an extra Ag atom in fluorosilicate glass (SiOF) with 7% F, mean over cells' lowest sites by r²SCAN+rVV10 on r²SCAN geometries (remark: not checked against measurements; the glass is a bond-switching model) -> (0/+1) thermodynamic transition level above the valence band edge 4.18 eV, acceptor ionization energy (−1/0) 5.27 eV
argutite (GeO2), N atom occupying an O lattice site (N_O), net magnetization 1 μB (q = +2), 0 μB (q = +1), metastable geometry for q = +2 by r2SCAN (remark: one charge is never the lowest (negative U); one charge would lose its carrier to a band; this method missed its lab check) -> (+1/+2) thermodynamic transition level above the valence band edge -0.39 eV, (+1/+2) thermodynamic transition level below the conduction band edge 2.89 eV
monoclinic HfO2 (P21/c), Al on Hf's site next to Al on Hf's site, net spin 1 μB at charge -1 and 0 μB at charge -2, in a metastable form at charge -1 by HSE06 (remark: one charge is never the lowest (negative U)) -> (−2/−1) thermodynamic transition level above the valence band edge 1.14 eV, (−2/−1) thermodynamic transition level below the conduction band edge 4.58 eV
α-As2Se3, interstitial Al (Al_i) by r²SCAN+rVV10 with HSE06 band edges (remark: a lower state may be missing) -> (−1/+1) thermodynamic transition level above the valence band edge 1.15 eV, (−1/+1) thermodynamic transition level below the conduction band edge 0.84 eV
cubic Y2O3 (#206), Co atom occupying an Y lattice site (Co_Y), Y site type: 6 × O at mean 2.28 Å, spin polarization 5 μB at q = +3 and 6 μB at q = +2 by DD-r²SCAN (remark: the same atoms are lower as another defect; may be a broken-symmetry spin state; the spin is unsure; the host itself traps this carrier about as well) -> (+2/+3) thermodynamic transition level above the valence band edge 1.04 eV, (+2/+3) thermodynamic transition level below the conduction band edge 5.78 eV
atomic Ti incorporated interstitially in silicon-rich a-SiN:H ([H] = 13 at.%), ground-state site in each structural model, averaged over models by HSE06 on r²SCAN geometries (remark: not checked against measurements; the glass is a bond-switching model) -> (+1/+2) thermodynamic transition level above the valence band edge 0.74 eV, (0/+1) thermodynamic transition level above the valence band edge 1.44 eV
As-for-Se substitution in a freestanding 1T-phase SnSe2 monolayer by HSE06 (remark: the defect holds the carrier little better than the perfect sheet does; the same atoms are lower as another defect; such values missed their lab check) -> (+1/+2) thermodynamic transition level above the valence band edge -0.37 eV, (+1/+2) thermodynamic transition level below the conduction band edge 1.89 eV, absolute (+2/+1) transition level (vacuum level = 0) -6.95 eV
alpha-quartz SiO2 (#154), Si vacancy neighboring a P atom occupying a Si lattice site (V_Si–P_Si), net magnetization 1 μB (q = -2), 0 μB (q = -3), metastable geometry for q = -2 by HSE06 (remark: one charge is never the lowest (negative U); an unsure charge correction) -> (−3/−2) thermodynamic transition level above the valence band edge 4.67 eV, (−3/−2) thermodynamic transition level below the conduction band edge 3.15 eV
cubic GaP, Cl atom occupying a P lattice site (Cl_P), N↑ − N↓ equivalent to 0 μB at q = +2 and 1 μB at q = +1 by r2SCAN (remark: one charge is never the lowest (negative U); this method missed its lab check) -> (+1/+2) thermodynamic transition level above the valence band edge 1.30 eV, (+1/+2) thermodynamic transition level below the conduction band edge 0.55 eV
zincite (ZnO), O vacancy neighboring a Si atom occupying a Zn lattice site (V_O–Si_Zn), N↑ − N↓ equivalent to 1 μB at q = +3 and 0 μB at q = +2 by DD-r²SCAN (remark: one charge is never the lowest (negative U); the pair isn't bound at some charges) -> (+2/+3) thermodynamic transition level above the valence band edge 1.74 eV, (+2/+3) thermodynamic transition level below the conduction band edge 1.61 eV
rock-salt MgO, Ti atom occupying a Mg lattice site neighboring a N atom occupying an O lattice site (Ti_Mg–N_O), ground-state configuration in each charge state by HSE06 (remark: not checked against measurements) -> (0/+1) thermodynamic transition level above the valence band edge 4.06 eV, pressure coefficient of the energy separation from the VBM up to the (+1/0) level 9 meV/GPa, pressure derivative of the (+1/0) level depth below the conduction-band minimum 56 meV/GPa
sapphire (Al2O3), O vacancy neighboring a Ga atom occupying an Al lattice site (V_O–Ga_Al), N↑ − N↓ equivalent to 1 μB at q = +1 and 0 μB at q = 0 by DD-r²SCAN (remark: one charge is never the lowest (negative U)) -> (0/+1) thermodynamic transition level above the valence band edge 4.41 eV, donor ionization energy (0/+1) 5.74 eV